First-principles data

At the r2SCAN level, O at the Σ19 (116)[1-10] symmetric tilt grain boundary in bcc Mo (one solute atom per 0.61 nm²) (remark: only its sign was checked against measurements) shows a solute-induced change in the work of separation per solute atom in the Rice-Wang model, solute staying where cleavage leaves it (negative = embrittling) of -1.07 eV and a change in work of separation per unit area (solute left in its as-cleaved position) of -0.28 J/m^2.

At the r2SCAN level, Al-doped Σ3 (111)[11̄0] symmetric tilt grain boundary of fcc Cu (one impurity atom per 0.66 nm²) (remark: only its sign was checked against measurements) shows a Rice-Wang change in cleavage work per impurity atom (negative when embrittling), impurity at its minimum-energy site on either cleaved surface of -0.18 eV and a work of separation with solute minus that without, per area (solute at the most stable site of either fracture surface) of -0.04 J/m^2.

According to r2SCAN, Cl at the [12̄10](101̄2) STGB in hcp Ru (tilt axis [12̄10], boundary plane (101̄2)) (one impurity atom per 0.69 nm²) (remark: only its sign was checked against measurements) has a Rice-Wang change in cleavage work per impurity atom (negative when embrittling), impurity at its minimum-energy site on either cleaved surface of -5.50 eV and a work of separation with solute minus that without, per area (solute at the most stable site of either fracture surface) of -1.29 J/m^2.